DFT results

orthorhombic Au2 Mg1 Rb2 Te4 Zn1 [C222] by MACE-MPA-0 (machine-learned potential) => V/N 35.5 Å^3/atom
InGaS2 [P21/m] by r²SCAN+rVV10 => V/N 26.9 Å^3/atom
orthorhombic C1 N1 Nb2 Ru2 [Imma] by GAM => V/N 12.1 Å^3/atom
KBaMo6Te6 [P-6] by r²SCAN-L => V/N 26.7 Å^3/atom
MnCoAlB2 [Amm2] by SevenNet-l3i5 (machine-learned potential) => V/N 9.1 Å^3/atom
TiMoPt2Al4 [Pmm2] by r2SCAN => V/N 15.3 Å^3/atom
tetragonal Cl2 F2 Rb1 Sc1 [P4/mmm] by r2SCAN => V/N 23.3 Å^3/atom
monoclinic Mg-La-Pt-Li compound Mg<sub>4</sub>La<sub>2</sub>PtLi [Pm] by r2SCAN => V/N 24.6 Å^3/atom